First-principles data

Compound & Space group & System & Theory & Remark & Result \\
\hline
tetragonal BaTiO$_{3}$ & P4mm & Fe substituting for Ti & DFT-HSE06 & the perfect host is probably unstable at 0 K & d$_{min}$(Fe–O), q = -2 2.08 Å; magnitude of the Fe displacement from its lattice site for defect charge -2 0.08 Å \\
the gas-phase reaction HfCl3 → HfCl2 + Cl & - & - & rev-vdW-DF2//PBE0-D3(BJ) & not checked against measurements & reaction enthalpy Δ$_{r}$H at T = 298 K 502.2 kJ mol⁻¹ \\
elementary step SiH$_{2}$F* → SiHF* + H* on the Ni-terminated (100) surface of δ-Ni$_{2}$Si (axes b < a < c) & - & - & rev-vdW-DF2 & this method missed its lab check; the top lies below the separated reactants or products & reaction barrier measured from the adsorbed reactant 0.31 eV \\
aqueous half-reaction [VOCl2(H2O)3] + H⁺ + e⁻ ⇌ [VCl2(OH)(H2O)3] & - & - & r2SCAN-D4/SMD//B3LYP-D4 with 12 explicit outer waters & the method's mean absolute error on like measurements is 0.30 V & standard redox potential (vs. SHE) 0.05 V \\
interstitial silicon within the layer of free-standing single-layer 2H-MoTe$_{2}$ & - & - & r2SCAN+rVV10+SOC & such values missed their lab check & E(+/0) - E$_{VBM}$ -0.31 eV; E$_{CBM}$ - E(+/0) 1.35 eV; charge-state transition energy E(+1/0) on the absolute vacuum scale -5.25 eV; E(0/-) - E$_{VBM}$ 1.29 eV; E$_{CBM}$ - E(0/-) -0.25 eV; charge-state transition energy E(0/-1) on the absolute vacuum scale -3.66 eV \\
amorphous Si3N4 with 4.3 NH2 and 4.3 NH per nm² & - & reaction N-H* + HfCl4 → N-HfCl3* + HCl at a full inhibitor layer of dichlorodimethylsilane (bound by SiMe2Cl2 + H* → SiC2H6Cl* + HCl; 2.6 per nm²), 1.16 nm² cell, gas at 10 Pa & transition-state theory on rev-vdW-DF2//r2SCAN+rVV10 & not checked against measurements; its edge-sharing tetrahedra may be unusually reactive; one patch of a glass that a learned potential made; the slab has a lower form; with estimated vibrations & Arrhenius activation energy of the reaction from the adsorbed state at 250 °C 1.45 eV; log10(k/s⁻¹) from the adsorbed state at 250 °C -0.9; log10(k_−1/s⁻¹) for the reverse step at 250 °C 3.9; log10 of the reactive sticking probability at 250 °C -15.2 \\
polar Pca2₁ phase of Hf$_{0.5}$Zr$_{0.5}$O$_{2}$ with 12.5 cat.% Nd and compensating vacancies on 3.12% of O sites & - & 0 GPa, one Hf$_{14}$Zr$_{14}$Nd$_{4}$O$_{62}$ quasirandom supercell, spatially uniform +P to −P switching, cross-plane oxygen motion through Pbcm & r2SCAN+rVV10 & this method missed its lab check; real films switch at far lower fields & E$_{c}$,int from the path's maximum slope, forward direction 19.0 MV/cm; E$_{c}$ (intrinsic, max. path slope, backward) 32.1 MV/cm \\
methylated amorphous SiO2 (a model of SiOCH), with 2.8 Si-CH3 and 1.4 OH per nm² & - & bis(acetylacetonato)dicarbonylruthenium adsorbed on a full inhibitor layer of (dimethylamino)trimethylsilane (bound by SiMe3(NMe2) + H* → SiC3H9* + C2H7N; 0.7 per nm²), 1.45 nm² cell, gas at 10 Pa & transition-state theory on rev-vdW-DF2//r2SCAN+rVV10 & not checked against measurements; one patch of a glass that a learned potential made; the slab may have a lower form; with estimated vibrations & common logarithm of the fraction of sites occupied by the intact molecule at equilibrium at 250 °C, disregarding reactions -7.0 \\
[Mo(OH)$_{3}$(H$_{2}$O)$_{3}$]⁺ dissolved in water & - & distorted octahedral, triplet & B3LYP-D4/C-PCM with no outer waters & - & shortest Mo–OH bond length 1.906 Å; max. molybdenum–hydroxide bond length r(Mo–OH) 1.944 Å; shortest bond distance between molybdenum and an aqua ligand 2.149 Å; longest Mo–OH2 bond length 2.301 Å \\
Si(001) 2×1 surface without co-adsorbates & - & reaction CH3* + H* → CH4(g) (recombinative desorption) at the two atoms of one dimer (Ge-CH3 and Ge-H), 2.36 nm² surface cell & transition-state theory on RPBE//r2SCAN+rVV10 & r2SCAN+rVV10 missed its lab check on barriers; a higher saddle may lie on the way; other bonds change too; the surface rearranged as it relaxed & log10 of the rate constant in s⁻¹ at 400 °C -1.2; log10 of the rate constant in s⁻¹ at 600 °C 2.3; log10 of the rate constant in s⁻¹ at 800 °C 4.4; log10 of the rate constant in s⁻¹ at 1000 °C 5.9 \\
amorphous oxide with a metal composition of In:Ga:Zn = 1:2:1 & - & In atom (with a share of the trapped electrons; neighbours O at 2.15, 2.17 and 2.18 Å; H at 2.43 Å; nearest metal Ga at 2.68 Å; 1.63 Å from the defect) at an O vacancy holding one H (charge -1; as H on metal; the missing O was bonded to 1 In and 2 Ga; nearest metals In at 1.6 Å, Ga at 1.7 Å, Ga at 2.0 Å, Zn at 3.4 Å and In at 3.8 Å) & DFT-r2SCAN & a learned potential made the glass; metals trap two of the electrons, and in HSE06 such forms are almost never as stable as charge +1 & number of s electrons gained within the atom's sphere on introducing the defect 0.15 \\
polar orthorhombic (Pca21) Hf0.5Zr0.5O2 with Ba on 6.25% of the cation sites and compensating vacancies on 3.12% of the O sites & - & stress-free, one quasi-random Hf15Zr15Ba2O62 cell & r2SCAN+rVV10 & - & mean static dielectric constant at fixed strain 23.5; static k value along the long a-axis at fixed strain 21.2; b-axis static k value at fixed strain 23.4; κ along the polar axis c (static, fixed strain) 25.9 \\
an isolated pair of neutral S and Cr atoms & - & lowest electronic state found, relative to the separate atoms & scalar-relativistic Hartree-Fock & not checked against measurements & interatomic potential energy U(r) at r = 0.2 Å 7422.1 eV; interatomic potential energy U(r) at r = 0.25 Å 4762.3 eV; interatomic potential energy U(r) at r = 0.3 Å 3128.2 eV; interatomic potential energy U(r) at r = 0.35 Å 2126.3 eV; interatomic potential energy U(r) at r = 0.4 Å 1502.7 eV; interatomic potential energy U(r) at r = 0.45 Å 1091.3 eV \\
trisilylamine adsorbed on amorphous Al2O3 with 7.2 OH per nm² & - & molecularly adsorbed at 0.90 per nm² & r2SCAN+rVV10 & one small patch, and a learned potential made the glass; the surface is metastable, as it has a lower form & closest nonbonded contact between adsorbate Si and surface O 2.68 Å; largest change in Si–H bond distance upon adsorption 0.016 Å; largest change in Si–N bond distance upon adsorption 0.010 Å \\
low-density amorphous InGaZnO$_{4}$ (5.24 g/cm³) & - & In atom (bonded to 4 O; 2.21 Å from the defect) at an O vacancy (charge +2; the missing O was bonded to 1 In, 1 Ga and 1 Zn; nearest metals In at 2.2 Å, Zn at 2.2 Å, Ga at 2.8 Å, Zn at 3.1 Å and In at 3.5 Å) & LAK on r2SCAN geometries & such values missed their lab check, which had only other elements; a learned potential made the glass; includes a lasting rearrangement of the glass & ¹¹⁵In quadrupolar coupling constant C_Q 252 MHz \\
monoclinic (P21/c) Hf0.5Zr0.5O2 with Ba on 6.25% of the cation sites and Ta on 12.5% of the cation sites & - & stress-free, one quasi-random Hf13Zr13Ta4Ba2O64 cell & DFT-PBEsol & not checked against measurements & average high-frequency dielectric constant ε$_{∞}$ 5.22 \\